Task: estimate the r2SCAN meta-GGA result for niobia [P1, No. 1].
Answer: formation enthalpy -2.88 eV per atom
Measurements on Nb2O5 (phase not stated) find a formation enthalpy of -463.2 kcal/mol (298 K).

Q: What does r2SCAN meta-GGA give for Fr2RbZnF6 [Fm-3m, No. 225]?
A: The Rb 4p electron count per atom (filled states) is 5.9, the Rb 4p-band center vs. EF (occupied states) is -7.89 eV, the Zn 3d electron count per atom (filled states) is 9.7, the Zn 3d-band center vs. EF (occupied states) is -4.56 eV, the F 2p electron count per atom (filled states) is 5.7 and the F 2p-band center vs. EF (occupied states) is -1.71 eV.

Task: estimate the r2SCAN+rVV10 result for CsInSnBr6 [P312].
Answer: Cs-site Vzz -3.84 ×10²¹ V/m², Cs-site field-gradient asymmetry parameter 0.00, unsigned quadrupole coupling constant (QCC) of Cs 0.318 MHz, highest zero-field quadrupole resonance frequency of the Cs nuclei 0.068 MHz, In-site Vzz -0.61 ×10²¹ V/m² and In-site field-gradient asymmetry parameter 0.00

Task: estimate the r2SCAN+rVV10 result for K2Ge3Br8 [C2/m].
Answer: calculated smallest direct gap 3.02 eV

Q: What does r2SCAN meta-GGA give for Ti4ZnSn [C2/m, No. 12]?
A: The modulus of rigidity (G) is 64.8 GPa, the Young's modulus E is 163 GPa, the Poisson's ratio is 0.26, the ρ is 6.04 g/cc, the K is 113 GPa and the A^U is 1.7.

Q: What does r2SCAN+rVV10 give for BaSr2MgSe4 [Cmcm, No. 63]?
A: The electron effective mass is 0.45 m_0.

Q: What does r2SCAN meta-GGA give for YCu5In7 [Imm2]?
A: The Y-site Vzz is -0.64 ×10²¹ V/m² and the Y-site field-gradient asymmetry parameter is 0.95.

Task: estimate the r2SCAN+U result for Mn4O(PO4)2 [P21/c, No. 14].
Answer: mean Mn Bader volume 10.9 Å³, mean P Bader volume 2.8 Å³ and mean O Bader volume 14.3 Å³

Task: estimate the r2SCAN meta-GGA result for Pd7InP2Te2 [I4/mmm].
Answer: single-crystal elastic constant C11 173 GPa, single-crystal elastic constant C12 118 GPa, single-crystal elastic constant C13 78.8 GPa, single-crystal elastic constant C33 194 GPa, single-crystal elastic constant C44 30.4 GPa and single-crystal elastic constant C66 86.4 GPa

Task: estimate the r2SCAN meta-GGA result for Cu4ZnSi [Cmcm, No. 63].
Answer: mean Cu Bader volume 12.0 Å³, mean Zn Bader volume 14.8 Å³ and mean Si Bader volume 13.8 Å³

Q: What does r2SCAN meta-GGA give for FeRuPtAl [F-43m, No. 216]?
A: The Fe 3d projected DOS at the Fermi level (states/eV per Fe atom) is 0.72, the Ru 4d projected DOS at the Fermi level (states/eV per Ru atom) is 0.19, the Pt 5d projected DOS at the Fermi level (states/eV per Pt atom) is 0.24 and the Al 3p projected DOS at the Fermi level (states/eV per Al atom) is 0.13.

Q: What does HSE06 hybrid DFT give for Ba3Mn2IrO9 [R-3m]?
A: The calculated smallest direct gap is 1.65 eV.